First-principles data

r²SCAN gives AmK6O6 (R-3, #148) an effective density of valence states at 300 K of 7e+20 per cm³, a distance to the next valence band of its spin of 0.00 eV and a distance to the valence top of the other spin of 0.99 eV.

r²SCAN gives PtRhW (Imm2, #44) an elastic constant (C44) of 212 GPa, an elastic constant (C55) of 98.4 GPa and an elastic constant (C66) of 195 GPa.

r²SCAN gives Os2CeLaAs2O2 (P4mm, #99) a formation energy of -1.87 eV/atom.

r²SCAN+rVV10 predicts that MgLi3Na3Br8 (R-3m, #166) has an electron density of states mass of 0.34 m_e, an effective density of conduction states at 300 K of 4.9e+18 per cm³, a distance to the next conduction band of 0.96 eV, a hole mass of 2.2 m_e, a hole density of states mass of 6.1 m_e and an effective density of valence states at 300 K of 3.8e+20 per cm³.

r²SCAN predicts that Al4CuPt3Th2 (P-4m2, #115) has a mean Bader basin volume (Th) of 22.3 Å³, a mean Bader basin volume (Pt) of 31.7 Å³, a mean Bader basin volume (Cu) of 18.6 Å³ and a mean Bader basin volume (Al) of 7.5 Å³.

r²SCAN predicts that Sc2CBi (R-3m, #166) has a field gradient Vzz (Sc) of 1.47 ×10²¹ V/m², a field gradient's asymmetry (Sc) of 0.00, a quadrupole coupling size (Sc) of 7.79 MHz, a highest NQR line (Sc) of 1.67 MHz, a field gradient Vzz (C) of 0.49 ×10²¹ V/m² and a field gradient's asymmetry (C) of 0.00.

r²SCAN predicts that Pt2PdTi2 (P4/mbm, #127) has a states at the Fermi level per eV per atom of its element (Ti 3d) of 0.71, a states at the Fermi level per eV per atom of its element (Pd 4d) of 0.30 and a states at the Fermi level per eV per atom of its element (Pt 5d) of 0.17.

r²SCAN gives Zn6Ga2Al (P-1) a mean Bader charge (Zn) of -0.03 e, a mean Bader charge (Ga) of -0.29 e and a mean Bader charge (Al) of 0.73 e.

r²SCAN+U shifted to the HSE06 gap predicts that K3SrNi2F9 (P-3m1) has a refractive index at long wavelengths of 1.46, an electronic permittivity of 2.14, a refractive index at 589 nm of 1.47, a birefringence at long wavelengths of 0.009, a birefringence at 589 nm of 0.010 and a Abbe number of 80.

r²SCAN gives lanthanum heptatantalate (LaTa7O19) (P-6c2, #188) an electrons per atom (filled shells, La 5d) of 1.0, a band centre from the valence band top (filled shells, La 5d) of -2.83 eV, an electrons per atom (filled shells, La 4f) of 0.2, a band centre from the valence band top (filled shells, La 4f) of -1.74 eV, an electrons per atom (filled shells, Ta 5d) of 2.3 and a band centre from the valence band top (filled shells, Ta 5d) of -3.75 eV.

r²SCAN predicts that IrY3B7 (Cmcm, #63) has an absorption of a small sphere in water (400 to 700 nm) of 13 μm²/μm³ and an absorption of a small sphere in water (700 to 1350 nm) of 6.4 μm²/μm³.

r²SCAN+rVV10 gives AmCdCsTe3 (Cmcm, #63) a formation energy of -1.16 eV/atom.